We ran HSE06 on the (11-20) surface of BaCaAu2As2 (P-3m1) (11.1 Å film) (remark: doubtful: it includes the strain energy of another functional's geometry) and found that its surface energy is 0.75 J/m2.